Calculated properties

Sb2SeTe2 (R3m), sheet, 2 layers
functional: LDA
remark: doubtful
ionization potential: 5.4 eV

Li$_{2}$In$_{2}$TaNb$_{3}$N$_{8}$ (C222)
functional: PBEsol
energy of mixing from LiInTa2N4 and LiInNb2N4 in the I-4m2 structure: -9.955 meV/atom

monoclinic HfO$_{2}$ (P2$_{1}$/c), (001) slab, d$_{slab}$ = 5.2 Å
functional: PBE
computed band gap: 4.3 eV
measured: bulk HfO2 (monoclinic, P21/c): band gap = 5.7 eV

MoSiC$_{2}$ (P6$_{3}$mc)
functional: MACE-MPA-0 (machine-learned potential)
volume: 12 Å³ per atom

InTe (P63/mmc), (10-10) surface, 7.5 Å film
functional: LDA
remark: doubtful
density of states within about 0.2 eV of the Fermi level: 0.462 states/eV per atom

Ti$_{2}$IrNiGe$_{2}$ (Pmn2$_{1}$)
functional: PBE
volume: 15 Å³ per atom

Ga$_{2}$AlAsSb$_{2}$ (Imm2)
functional: MACE-MPA-0 (machine-learned potential)
bulk modulus: 53 GPa

HfTiSi$_{2}$ (P2$_{1}$/m), (010) slab, d$_{slab}$ = 7.4 Å
functional: PBEsol
work function: 3.8 eV

KNaSe (F$\bar{4}$3m), (110) slab, d$_{slab}$ = 10.3 Å
functional: r2SCAN
computed smallest direct gap: 2.428 eV

CsMnCl$_{3}$ (R3m)
functional: PBEsol+U
largest spin moment on one atom: 4.423 μB

γ-GaSe (R3m), sheet, 3 layers
functional: r2SCAN+D3(BJ)
cleavage energy: 0.3 J/m²

Ti$_{2}$CoNiSi$_{2}$ (Pmn2$_{1}$), (100) slab, d$_{slab}$ = 3.7 Å
functional: PW91
work function: 4.3 eV

Sn$_{2}$S$_{3}$Se (Cm)
functional: GLLB-SC
remark: doubtful
mean electron effective mass: 0.36 electron masses

Sr$_{2}$ZrTiO$_{6}$ (I4/m)
functional: PBEsol+U
remark: doubtful: it includes the strain energy of another functional's geometry
energy of mixing from SrTiO3 and SrZrO3 in the I4/mcm structure: 3.036 meV/atom

YOI (P4/nmm)
functional: vdW-DF-C09
volume: 23 Å³ per atom

GeO$_{2}$, slab model of the (001) surface, film thickness ~11 Å
functional: PBE
electron affinity: 6.1 eV

InS (C2/m), freestanding sheet, layer count 3
functional: HSE06@PBE
electron affinity: 3.7 eV

CaCdF$_{4}$ (C2/m), (100) slab, d$_{slab}$ = 6.2 Å
functional: PBEsol+D3
ionization potential: 7.8 eV

Mg$_{3}$ZnS$_{4}$ (P$\bar{1}$)
functional: r2SCAN
volume: 17 Å³ per atom

Ni$_{2}$B (I4/mcm), (101) slab, d$_{slab}$ = 8.0 Å
functional: PBEsol
work function: 5.0 eV

ZrHf$_{3}$O$_{8}$ (Pmmm), neutral oxygen vacancy (site 1 of 4), 24-atom supercell, referenced to the pure elements
functional: AM05
formation energy: 7.1 eV

HfSiC2 (R3m), (11-20) surface, 8.2 Å film
functional: PBEsol
surface energy: 1.7 J/m²

HfTiSe$_{2}$Te$_{2}$ (P3m1)
functional: r2SCAN+rVV10
density of states within about 0.4 eV of the Fermi level: 0.276 states/eV per atom

MgCd$_{3}$ZnTe$_{5}$ (R3m)
functional: SevenNet-0 (machine-learned potential)
bulk modulus: 36 GPa